Within RPBE, diffusion of the pair of substitutional Cl and a vacancy on Si sites in bulk CoSi2 (remark: the same calculation in r2SCAN missed its lab check) is found to have a migration energy of 1.61 eV.
Within r²SCAN+rVV10, the etch step (*Ge)GeF3 + HF(g) + NH3(g) → *GeH + GeF4(g) + NH3(g) (HF breaking the last Ge-Ge back bond, with NH3 as the proton's relay; once the site has reacted with 2 HF) on H/Ge(111) at a coverage of one H on every top-layer Ge atom (1.25 nm² surface cell) is found to have a zero-point correction ΔE_ZPE to the adsorption energy of the co-adsorbed reactant pair of 0.16 eV.
Within r²SCAN+rVV10, zinc blende GaN with Ca on 16.7% of the cation sites and Nb on 8.33% of the cation sites (stress-free, one quasi-random Ga36Ca8Nb4N48 cell) is found to have a CN_eff(Ga) of 3.9, a mean Ga bond length of 1.956 angstrom, a CN_eff(Nb) of 3.9, a mean Nb bond length of 1.951 angstrom, a CN_eff(Ca) of 3.9 and a mean Ca bond length of 2.265 angstrom.
Within r2SCAN, Cl solute at the Σ5(210)[001] STGB in fcc Au (one segregated atom for every 0.76 nm² of boundary) (remark: only its sign was checked against measurements) is found to have a Δ(2γ_int) per solute atom in the Rice-Wang model, solute at its most stable site on either fracture surface (negative = embrittling) of -1.74 eV and a ΔW_sep (solute at its lowest-energy fracture-surface site) of -0.37 J/m^2.
Within PBEsol ΔSCF on r²SCAN+rVV10 geometries, an I atom (bonded to Hf of the surface; accepting an H bond from O) of reacted SiI4 (split into I3Si (on O) and I (on Hf)) on am-HfO2 with a surface OH concentration of 6.7 per nm² (adsorbed at an areal density of 0.84/nm²) (remark: its lab check passed, but had no case like this; one small patch, and a learned potential made the glass; other products may be lower) is found to have an EB(I 3d5/2) (adsorbate-free surface E_vac = 0, calibrated to one experimental line) of 622.93 eV.
The O atom (of those within 4 Å) whose 1s level changes most at an O vacancy (charge 0) in amorphous InGaZnO_x (In/Ga/Zn molar ratio 2/1/1) was studied in r2SCAN (remark: such values missed their lab check; a learned potential made the glass; some sites may ionize in a larger cell; some sites include a lasting rearrangement of the glass), where its mean absolute nuclear quadrupole coupling constant C_Q of oxygen-17 across 33 sites equals 3.20 MHz, its minimum magnitude of the ¹⁷O quadrupolar coupling constant C_Q over 33 sites equals 1.72 MHz, its maximum magnitude of the ¹⁷O quadrupolar coupling constant C_Q over 33 sites equals 5.88 MHz, its spread (1 s.d.) in the absolute value of the nuclear quadrupole coupling constant C_Q of ¹⁷O among 33 sites equals 1.18 MHz and its mean ¹⁷O abs(C_Q), 6 sites bonded to 2 In, 1 Ga and 1 Zn equals 2.88 MHz.
Within HSE06, Sb_Si near the Si4O5N2/Si(001) interface (distance to interface 2 = 1.2 Å, in a-Si4O5N2, nearest neighbors 1 × N, 3 × O) (remark: one site in one model; shallow levels aren't counted) is found to have a charge state of lowest formation energy with EF at the silicon valence band edge of 1 e and an equilibrium charge state at EF = EC in Si of -1 e.
P trapped at a vacancy of Mo in Mo3Si (Pm-3n) (P next to 6 Mo and 3 Si) was studied in RPBE on rescaled r²SCAN geometries (remark: not checked against measurements), where its binding energy of interstitial phosphorus to the vacancy excluding ZPE (positive for attraction) equals 5.86 eV and its zero-point-corrected vacancy binding energy E_bind of interstitial P (ZPE from r2SCAN, positive when binding is favorable) equals 5.88 eV.
a regular Si atom (as a self-trapping site) near the interface of amorphous SiO2 on amorphous InGaZnO4 (model 2) (6.1 Å into the amorphous SiO2 from interface 2, at a site bonded to 4 O, Fermi level at the VBM of amorphous InGaZnO4) was studied in r2SCAN (remark: one site in one model; not checked against measurements), where its E_f(0) vs. as-built neutral site equals 0.00 eV.
Within DD-RSH-CAM, Pt substituting for Al (PtAl) in zincblende AlP (F-43m, #216) is found to have a r_min(Pt–P), charge state q = +2 of 2.32 angstrom, a Pt off-site displacement, q = +2 of 0.04 angstrom, a r_min(Pt–P), charge state q = +1 of 2.31 angstrom, a Pt off-site displacement, q = +1 of 0.22 angstrom, a r_min(Pt–P), charge state q = 0 of 2.33 angstrom and a Pt off-site displacement, q = 0 of 0.16 angstrom.
Within HSE06 on r²SCAN geometries, a Ga atom (bonded to 4 O; to 5 O without the defect; 3.01 Å from the defect) at an O vacancy (charge +2; the missing O was bonded to 1 In and 2 Ga; nearest metals Ga at 2.0 Å, In at 2.0 Å, Ga at 3.0 Å, Ga at 3.1 Å and Ga at 3.5 Å) in amorphous InGaZnO_x (In/Ga/Zn molar ratio 2/3/1) (remark: such values missed their lab check; a learned potential made the glass) is found to have a gallium-71 quadrupolar coupling C_Q of -26.8 MHz.
Within HISS, interstitial O in non-crystalline Ga-Zn oxide of metal ratio Ga:Zn = 1:5 (at a site where it relaxes in charge state 0 to a peroxide ion, with O–Zn bonds of 2.02, 2.03 and 2.10 Å on one O and 1.96 and 2.16 Å on the other) (remark: a learned potential made the glass; not checked against measurements, and a related check on crystals missed; a single hole may be bound too weakly; one site in one model; a lower form exists; includes a lasting rearrangement of the glass) is found to have an effective U of the defect of -1.33 eV.